Computed values

r2SCAN+rVV10 run on tetragonal CaCoSn (P4/nmm) finished: average volume per atom = 22.8 Å^3/atom
PET-OMAD-S (machine-learned potential) run on InGaV2O8 (C2/m) finished: average volume per atom = 12.5 Å^3/atom
PBE0 run on NaHSe (Amm2) finished: calculated minimum direct band gap = 3.696 eV
SCAN run on tetragonal Mn3WV8 (P-4m2) (remark: doubtful) finished: density of states N(E) averaged over approximately E_F ± 0.4 eV = 0.922 states/eV per atom, spin polarisation in the vicinity of the Fermi level = 11.27 %, largest on-site spin moment = 3.423 Bohr magnetons
r2SCAN+SOC run on hexagonal BaPd2Cu3 (P6/mmm), on the lattice of BaNi2Cu3 finished: density of states N(E) averaged over approximately E_F ± 0.2 eV = 0.256 states/eV per atom
HSE06 hybrid DFT run on tetragonal TiNi2Si2 (I4/mmm), at 10 GPa finished: average volume per atom = 12.0 Å^3/atom
r2SCAN meta-GGA run on tetragonal PtIr2Cu (P4/mmm) finished: average volume per atom = 13.9 Å^3/atom
HSE06 hybrid DFT run on Sc2InAlN4 (P4mm) finished: average volume per atom = 11.0 Å^3/atom